Computed values

At the r2SCAN level, Fe₂BeSi₃ (P3̄m1, No. 164) shows a density of 5.60 g/cm³, a cohesive energy of 4.50 eV/atom and a states at Fermi level of 0.084 per eV per atom. According to r2SCAN+rVV10, Li₁₆Cu₃Ag₄AuSb₈ (P4̄m2, No. 115) has a bulk modulus of 56 GPa. According to r2SCAN0, Ba₂Mg(BO₃)₂ (R3̄m, No. 166) has a theoretical least direct gap of 7.93 eV, a density of 5.12 g/cm³ and an energy above competing phases of -32 meV/atom. At the vdW-DF-cx level, Ca₆LaN₂ (P3̄m1, No. 164) shows a magnetic moment of 0.00 μB/atom. At the PBEsol level, ScMnCo₄Sn₂ (I4₁/amd, No. 141) shows a formation energy of -0.25 eV/atom. According to r2SCAN, TiBe₂C₂ (P3̄m1, No. 164) has a shear modulus of 231 GPa and a Young's modulus of 521 GPa. According to r2SCAN, BeHfO₃ (R3̄c, No. 167) has a shear modulus of 111 GPa and a Young's modulus of 285 GPa. According to PBEsol, ScTaCo₂Bi₂ (I4̄2d, No. 122) has a volume of 18.5 Å³/atom.